Simulation summary

crystal  symmetry  case  method  result
IrSc3C4  C2/m  -  the learned potential PET-MAD (at r2SCAN's structures)  MLIP formation energy -0.625 eV/atom; MLIP energy relative to the mixture of competing phases of other compositions -12 meV/atom; MLIP pressure at the DFT cell 0.5 GPa
Ag4ZrSe4  I-42m  -  DFT (r2SCAN)  bulk elastic modulus 44 GPa
Ga5Au6  Cm  -  DFT (r2SCAN)  computed VBM–CBM gap 0.00 eV
diphosphorus tetrabromide (P2Br4)  P-1  (011) surface plane  r2SCAN+D4  surface energy γ 0.10 J/m²
Nb3Cr3N  Fd-3m  -  DFT (r2SCAN)  rigidity modulus 119 GPa; Young's modulus of elasticity 301 GPa
Nb4Bi5AgO18  Cm  -  r2SCAN+rVV10  cell volume per atom 13.3 Å^3/atom
Ga2BaSiSe6  P1  -  G₀W₀@r2SCAN, before the exciton  computed G0W0 band gap without excitonic effects 3.70 eV
barium zinc fluoride (BaZnF4)  Cmc2_1  -  diffusion Monte Carlo on cohesion (with LDA's fixed nodes, against r2SCAN)  DMC correction to E_coh -0.06 eV/atom
B2 BeTi  -  (110) surface plane  DFT (PBEsol)  surface energy γ 2.72 J/m²
Fe4ZrSc  F-43m  j: 1.0, double counting: fixed, bands: r2scan, kelvin: 600  r2SCAN+DMFT at 600 K with J = 1 eV and a fixed double counting, paramagnetic  DMFT-calculated electronic gap of the paramagnet 0.0 eV; maximum persistent local moment μ_loc (one Cartesian component, paramagnetic DMFT) 1.15 μB; largest DMFT instantaneous on-site magnetic moment (z component) 2.15 μB
FeTi2O5  Cmcm  -  r2SCAN+U  net magnetization 0.00 μB/atom
ZnCd2MgTe4  I-4  -  r2SCAN+rVV10  bulk elastic modulus 44 GPa
iron diboride (FeB2)  Pnma  -  DFT (PBEsol)  net magnetization 0.00 μB/atom
SrSiN2  Cmce  -  DFT (r2SCAN)  net magnetization 0.00 μB/atom
InScS2  P6_3/mmc  -  DD-RSH-CAM with spin-orbit coupling  computed Eg^dir − Eg (DD-RSH-CAM) 1.27 eV
TlKSe3  Cmc2_1  -  DFT (r2SCAN)  formation energy per atom -0.63 eV/atom